Simulation summary

Within r2SCAN, a free-standing 1.17 nm thick (001) film of TaAs in I41md (8 atomic layers, unlike faces with the top one Ta-terminated, with 8.4 N atoms/nm² adsorbed in an ordered layer on the top face) is found to have a N height above the topmost atom of the film of 0.96 Å and a shortest N(ads)–Ta interatomic distance of 1.97 Å.